* FeRh2S4 in P-1, under uniaxial strain of +2% in the [001] direction, other dimensions fixed: HISS net moment 0.00 μB/atom
* Zr4Ir4FeCoNi2Al4 in I-42m, +1.5% isotropic strain within the (001) plane: PBEsol net moment 0.09 μB/atom
* SrCrF4 in I4/mcm, ferromagnetically ordered: M05-2X net moment 0.67 μB/atom
* RhCo3Ni2Pt6 in I4/mmm: PBEsol+SOC net moment 0.72 μB/atom
* Mn2PdNiSb2 in R3m, +2% isotropic strain within the (0001) plane: WC net moment 1.34 μB/atom
* Mn4Se2STe in I-42m: PBEsol (remark: not the ground state) net moment 2.41 μB/atom
* Fe3N2 in I4/mmm, ferromagnetically ordered: PBEsol net moment 1.13 μB/atom
* CaRhCoP2 in I-4m2, +1.5% isotropic strain within the (100) plane: PBEsol net moment 0.12 μB/atom
* Sc4TiMnCo6 in P-3m1: r2SCAN (remark: doubtful) net moment 0.52 μB/atom
* Mn4Fe4Pt in I4/mmm: MS-PBEl net moment 1.49 μB/atom
* Cr3Zn3O8 in R-3m, collinear up-up-down state: MS1 net moment 0.18 μB/atom
* Co3CuAl4 in P3m1: LDA net moment 0.39 μB/atom